Calculations on a (010)-oriented NbZrLaN₃ surface in P2₁/m, No. 11 (t_film = 9.9 Å) with r²SCAN+SOC yield an electronic density of states near the Fermi level (within about 0.2 eV) of 0.397 states/eV per atom.

With DFT-PBEsol, we obtain for an Au(Pt) center in PtMg₂Sr in R3m, No. 160 (1-in-8 replacement) an electronic density of states near the Fermi level (within about 0.4 eV) of 0.558 states/eV per atom.

With DFT-HSE06, we obtain for double perovskite CoFeLa₂O₆ in R3̄, No. 148 a largest atomic spin magnetic moment of 4.128 Bohr magnetons.

Calculations on BeCd₅S₃Te₃ in Cm, No. 8 with AK13 yield an onset of the high-absorption region (α ≥ 10/μm) of 3.237 eV, a reflectivity R(λ = 589 nm) of 19.16 %, a 589 nm refractive index of 2.557, a k at 589 nm of 0.004, a 193 nm refractive index of 2.263 and a k at 193 nm of 1.555.

Calculations on Cu₂Pt₃ in P4/m, No. 83 with DFT-HSE06 yield an electronic density of states near the Fermi level (within about 0.4 eV) of 0.573 states/eV per atom.

With DFT-r2SCAN, we obtain for Mg substituting for Ru in RuAl6 in Cmcm (1 in 4) an electronic density of states near the Fermi level (within about 0.4 eV) of 0.356 states/eV per atom.

With DFT-PBEsol, we obtain for a (100)-oriented perovskite CrInO₃ surface (t_film = 10.7 Å) (remark: not the ground state) a largest atomic spin magnetic moment of 2.456 Bohr magnetons.

Calculations on a Se(As) center (site 2 of 3) in In₃As₂Sb in Pmm2, No. 25 (with 12.5% selenium) with DFT-r2SCAN yield a unit-cell parameter a of 4.449 Å, a unit cell dimension b of 13.41 Å, a cell length c of 6.260 Å, an average nearest-neighbor distance at the 4-coordinate dopant site of 2.782 Å and a per-atom volume change ΔV/V_0 of 1.472 %.

With optB88-vdW, we obtain for RhIrLaO₆ in P312, No. 149 (remark: not the ground state) an electronic density of states near the Fermi level (within about 0.4 eV) of 0.696 states/eV per atom, a degree of spin polarisation around E_F of -7.68 % and a largest atomic spin magnetic moment of 0.800 Bohr magnetons.

With TM, we obtain for a (100)-oriented AuCuLaGe₂ surface in I4̄m2, No. 119 (t_film = 8.5 Å) a computed band gap of 0.0 eV.

With DFT-HSE06, we obtain for a (101̄0)-oriented Ag₃MgCa₂ surface in P3̄m1, No. 164 (t_film = 4.3 Å) (remark: doubtful: it includes the strain energy of another functional's geometry) a surface energy γ of 0.7 J m-2.

With BEEF-vdW, we obtain for a neutral Sr vacancy in Sr6Ga5N in R-3c (24-atom cell, from the pure elements) (remark: doubtful: it includes the strain energy of another functional's geometry) a ΔE_f of 1.5 eV.